According to r²SCAN+rVV10, the reaction PH2C(CH3)3(g) → PHC(CH3)3* + H* (dissociative adsorption) at the two atoms of one dimer (bare Si and bare Si) on Si(001)-(2×1) with all other surface sites capped by Cl (2.36 nm² surface cell) has a zero-point vibrational energy (ZPVE) correction to the barrier height, measured from the adsorbed state of -0.10 eV, a zero-point vibrational contribution to the energy of the activated complex, relative to the separated reactants of -0.06 eV, a zero-point correction to E_ads before reaction of 0.05 eV and a ΔZPE of reaction (separated reactants → product) of 0.01 eV.

According to r²SCAN+rVV10, the reaction Si-H* + ZrCl4 → Si-ZrCl3* + HCl (ligand exchange on a hydrogen-ended surface) on Si0.5Ge0.5(100)-(2×1), with one H on each dimer atom (1.22 nm² cell) (remark: one random arrangement of the alloy) has a zero-point vibrational energy (ZPVE) correction to the barrier height, measured from the adsorbed state of -0.06 eV, a zero-point vibrational contribution to the energy of the activated complex, relative to the separated reactants of -0.05 eV, a zero-point correction to E_ads before reaction of 0.01 eV and a change in zero-point energy from the separated reactants to the separated products of -0.04 eV.

At the r²SCAN+rVV10 level, the etch step (*O)Si(OH)3 + H2O(g) → *OH + Si(OH)4(g) (H2O breaking the last Si-O back bond, with a neighbouring group of the surface as the proton's relay; once the site has reacted with 2 H2O) on SiO2(101) surface in the α-cristobalite phase with a silanol number of 4.9 OH/nm² (single silanols) (1.63 nm² surface cell) shows a ZPE correction to Ea (adsorbed state → TS) of -0.08 eV, a zero-point energy difference, transition state minus isolated reactants of 0.04 eV, a ΔZPE for reactant adsorption of 0.12 eV and a ZPE(separated products) − ZPE(separated reactants) of -0.03 eV.